Computed values

formula; space group; case; method; ionization potential [eV]
MgIn2SnAs4; I-42m, tetragonal; (102) slab; r2SCAN+rVV10; 5.2